- ZrAl5C4 in P3m1: PET-OMAD-S (machine-learned potential) (remark: without LO-TO splitting) highest zone-center phonon 623 cm-1
- Ca2Co3Cd in R-3m, spins up-up-down: HISS magnetic moment 0.26 μB/atom